First-principles data

B2GP-PLYP-D3(BJ)//ωB97X-D3(BJ) run on Cl⁻ formation from gaseous SeCl(NCO) by electron-induced ion-pair dissociation, leaving Se(NCO)⁺ (remark: not checked against measurements) finished: 0 K thermochemical limit for the reaction = 7.90 eV
rev-vdW-DF2 run on one Bi atom on defect-free freestanding single-layer 1H-NbS2, relaxed adsorption geometry finished: QB(Bi) = 1.02 e, m_Hirshfeld(Bi) = 0.00 μ_B, net spin magnetization = 0 μ_B, shortest Bi-S distance = 2.60 Å, shortest Bi-Nb distance = 3.09 Å
LC-ωPBE-D3(BJ)/SMD//B3LYP-D4 run on the aqueous cleavage of the Si-N bond of Si(NHSiH3)2(OH)-NHSiH3 (a cluster model of silicon nitride) by F⁻ with NH4⁺, 3 further explicit waters, etchant at 1 mol/L, its parts already together, associative path (remark: this method missed its lab check) finished: relative Gibbs energy of the pre-reactive complex (25 °C, separated reactants as zero) = 14.3 kJ/mol, G(TS1) − G(separated reactants) for Si–F formation at 25 °C = 84.0 kJ/mol, Gibbs free energy change for forming the intermediate adduct from the separated reactants at 25 °C = 30.2 kJ/mol, G(TS2) − G(separated reactants) for the Si–N bond-breaking step at 25 °C = 36.6 kJ/mol, ΔGPC relative to isolated reactants (T = 25 °C) = 6.9 kJ/mol
PBE0-D3(BJ)//ωB97X-D3(BJ) run on dissociative (e,2e) ionization of gas-phase Hf(NCO) to Hf⁺ and neutral NCO (remark: not checked against measurements; an atom's spin-orbit lowering may be too small) finished: 0 K thermochemical limit for the reaction = 11.82 eV
r2SCAN+rVV10 run on germanium-doped tetragonal-phase Hf0.5Zr0.5O2 (P42/nmc), doping level 6.25% of cation sites, stress-free, Hf15Zr15Ge2O64 SQS supercell, one configuration finished: mass per unit volume = 8.148 g/cm3
r2SCAN+rVV10//rev-vdW-DF2 run on reaction IrCl(CO)3* + AlCl3* → Ir(CO)3* + AlCl4* on the Al/Ir-terminated IrAl(110) surface (remark: this method puts whole depositions too far uphill) finished: reaction energy at infinite separation of the adsorbed species = -0.02 eV
r2SCAN+rVV10 run on vacuum-separated ZrO2 (001) slab containing 6 cation planes and constructed from the non-centrosymmetric orthorhombic structure (space group Pca2_1), 1 by 2 cell, polar axis c, positive face takes up 3 OH⁻ and negative face an equal number of H⁺ per 53 Å² cell (remark: not checked against measurements; sensitive to the arrangement of H) finished: E_vac at the face with positive polarisation charge referenced to E_vac at the face with negative polarisation charge = 0.51 eV
B2GP-PLYP-D3(BJ)//ωB97X-D3(BJ) run on gas-phase dissociative ionization e⁻ + SiH3(OtBu) → SiH2(OtBu) + H⁺ + 2 e⁻ (remark: not checked against measurements) finished: 0 K thermochemical limit for the reaction = 17.40 eV
ωB97M-V//ωB97X-D3(BJ) run on gaseous ZrBr3⁻, anion of: zirconium tribromide (remark: a ground state's spin is unsure) finished: ground state multiplicity M = 3
PW6B95-D3(BJ)//ωB97X-D3(BJ) run on intermediate of the gas-phase ligand exchange MoH2Cp2 + Al(CH3)3 → MoH2(CH3)Cp + Al(CH3)2Cp, singlet, both breaking and forming bonds present (remark: not checked against measurements) finished: ΔH(298 K) relative to separated reactants = 158.4 kJ/mol
ωB97M-V//PBE0-D3(BJ) run on gas-phase reaction Ta(NMe2)3 → Ta(NMe2)2 + NMe2 (remark: not checked against measurements) finished: BDE_298 = 354.6 kJ/mol, Gibbs free energy change of the reaction at 298 K and 1 bar = 299 kJ/mol, Gibbs free energy change of the reaction at 500 K and 1 bar = 260 kJ/mol, Gibbs free energy change of the reaction at 700 K and 1 bar = 221 kJ/mol
r2SCAN with a full core hole run on a-In-Ga-O (cation ratio In:Ga = 3:1), O atom (neighbours In at 2.03 Å (which has 5 O), In at 2.10 Å (6 O), In at 2.10 Å (6 O)), quenched structure 4, no defects, broadening of 1 eV, energy axis shifted so the ZnO peak matches experiment (remark: such values missed their lab check; a learned potential made the glass) finished: photon energy at which the O K-edge absorption cross section first reaches 0.25 Mb = 531.44 eV, O K-edge absorption centroid position in the 528–548 eV window = 537.99 eV, O K-edge XAS peak position (1st of 2 peaks) = 533.2 eV, hν at the 2nd of 2 O K-edge absorption maxima = 537.5 eV
RPBE//rev-vdW-DF2 run on the reaction CCHCHCHC* → CCHCHCC* + H* on Ru(10-15) finished: ETS − EIS, with the adsorbed reactant as initial state = 0.94 eV
r2SCAN meta-GGA run on cubic platinum (Fm-3m), Ge_Pt at the unstable stacking fault along the 1/6[11-2] slip path on (111) (remark: not checked against measurements) finished: ΔE_seg (site adjacent to the fault plane, nearest position, negative = segregation favored) = -0.069 eV, Δγ per 1% of sites (dilute random solution estimate) = -6.1 mJ/m²
HSE06 hybrid DFT run on m-ZrO2 (P21/c) with Si on 12.5% of cation sites, layered dopant ordering in contiguous cation planes normal to the polar-phase c axis, unstrained Zr28Si4O64 supercell (remark: not checked against measurements; the monoclinic phase is strongly distorted) finished: smallest of the three pseudocubic lattice parameters = 5.025 Å, intermediate pseudocubic lattice parameter = 5.143 Å, longest edge of the pseudocubic cell = 5.375 Å
LAK on r2SCAN geometries run on amorphous In-Ga-Zn oxide (In:Ga:Zn = 1:1:4), Ga atom (with a share of the trapped electrons; neighbours O at 1.81, 1.87 and 1.88 Å; nearest metal Ga at 2.71 Å; 1.64 Å from the defect) at an O vacancy (charge 0; the missing O was bonded to 2 Ga and 1 Zn; nearest metals Ga at 1.4 Å, Ga at 1.6 Å, Zn at 1.7 Å, Ga at 3.1 Å and Ga at 3.5 Å) (remark: such values missed their lab check; a learned potential made the glass; the sign means little, as η is near 1) finished: ⁷¹Ga NMR quadrupolar coupling parameter C_Q = -9.0 MHz, electric-field-gradient (EFG) asymmetry η = 0.84
PBEsol on HSE06 geometries run on a-Al2O3-coated a-InGaZnO4, O vacancy with added N (charge +3; spin moment 2 μB; 2.7 Å into the amorphous InGaZnO4 from the interface; nearest its centre are N at 0.0 Å, O at 1.2 Å and Ga at 2.0 Å) in a stack (remark: atoms' shifts narrowly missed their lab check; one small model of the interface; includes a wider rearrangement of the stack; atoms move off their sites) finished: initial-state O 1s XPS shift produced by the defect at a single atomic site 1.2 Å from its center = 3.81 eV, initial-state Ga 2p XPS shift produced by the defect at a single atomic site 2.0 Å from its center = 0.73 eV, initial-state In 3d XPS shift produced by the defect at a single atomic site 2.3 Å from its center = 0.94 eV, initial-state O 1s XPS shift produced by the defect at a single atomic site 2.8 Å from its center = 0.39 eV, defect-induced ΔEB(O 1s) (initial state, one atom 3.0 Å from the defect center, lower of 2 distinct values there) = -0.07 eV, defect-induced initial-state O 1s binding-energy shift for one atom 3.0 Å from the defect center (higher-valued of 2 site types at that distance) = 0.81 eV
r2SCAN meta-GGA run on Pca2₁ Hf0.5Zr0.5O2 with 3.12% Ba on cation sites, compensated by vacancies on 1.56% of O sites, (001) film with εxx = εyy = +2% in the film plane, one quasirandom Zr16Hf15BaO63 supercell, monodomain, index 1 for the long axis, index 3 for the polarization direction relative to fluorite (remark: not checked against measurements) finished: elastic stiffness C11 = 169 GPa, elastic stiffness C22 = 329 GPa, elastic stiffness C33 = 331 GPa, elastic stiffness C23 = 95 GPa, elastic stiffness C13 = 40 GPa, elastic stiffness C12 = 39 GPa
transition-state theory on r2SCAN+rVV10 (no better than guessing on published processes) run on bare Ru(0001) versus methylated amorphous SiO2 (SiOCH model) with 2.8 Si-CH3 per nm² and 1.4 OH per nm², initial uptake of tricarbonyl(2,3-dimethylbutadiene)ruthenium after the inhibitor 3-hexyne (100 Pa; a full layer wherever it stays), gas-phase precursor at a pressure of 10 Pa (remark: this method missed its lab check on sticking probabilities; first steps on ideal surfaces, not a film's selectivity; one patch of a glass that a learned potential made; the limits are for a further step that takes 1 s or no time; the slab may have a lower form; this approach missed its lab check on selectivity; uptake on Ru(0001) is rough; uptake on SiOCH may be too low) finished: lower limit of log_10[R_uptake(Ru(0001))/R_uptake(SiOCH)] at 250 °C = -9.0, lower limit of log_10[R_uptake(Ru(0001))/R_uptake(SiOCH)] at 350 °C = -7.6, upper end of the range of log10(rate on Ru(0001) / rate on SiOCH) for uptake at 250 °C = -7.4, upper end of the range of log10(rate on Ru(0001) / rate on SiOCH) for uptake at 350 °C = -5.0
r2SCAN meta-GGA run on cubic gallium phosphide (F-43m), stretched along [100], otherwise unconstrained (remark: on a k-mesh that may miss the band edges) finished: calculated Eg at 27.5% strain in tension = 0.00 eV, calculated Eg at 30% strain in tension = 0.00 eV, calculated Eg at 32.5% strain in tension = 0.00 eV, calculated Eg at 35% strain in tension = 0.00 eV, calculated Eg at 37.5% strain in tension = 0.00 eV
ωB97X-D3(BJ) run on the reactant complex of the gas-phase ligand exchange Nb((CH3)3CN)(N(CH3)2)3 + AlCl3 → Nb((CH3)3CN)(N(CH3)2)2Cl + Al(N(CH3)2)Cl2, singlet finished: entropy minus the summed entropies of the isolated reactants, all at 1 bar and 298 K = -199.2 J/(mol K), net Hirshfeld charge on the first reactant moiety = 0.25 e
DFT-LDA run on Zn-doped wurtzite Al0.75Sc0.25N with 12.5% cation substitution and compensating N vacancies on 4.17% of N sites, stress-free, Al30Sc12Zn6N46 SQS supercell, one configuration finished: c-axis longitudinal speed of sound under open-circuit conditions = 7.94 km/s
r2SCAN meta-GGA run on Si3Ge (P-4m2) with Ga on 6.25% of the Ge sites (7.5×10²⁰ cm⁻³), ordered alloy, periodic array of neutral dopants, at the undoped r2SCAN lattice (remark: not checked against measurements) finished: change in the Fermi level's distance below the VBM on including SOC (rigid bands of the undoped host holding as many holes) = 0.036 eV
ωB97M-V/C-PCM//B3LYP-D4 run on aqueous-phase oxidation of Ge(OH)3-H at the Ge-H bond by the HO2⁻ anion, multistep oxidation in 1 M etchant with 3 extra explicit solvent waters (remark: this method missed its lab check) finished: relative Gibbs energy of the pre-reactive complex (25 °C, separated reactants as zero) = -11.5 kJ/mol, G(TS1) − G(separated reactants) for Ge–O formation at 25 °C = 9.4 kJ/mol, Gibbs free energy change for forming the intermediate adduct from the separated reactants at 25 °C = -16.1 kJ/mol, ΔGPC relative to isolated reactants (T = 25 °C) = -380.6 kJ/mol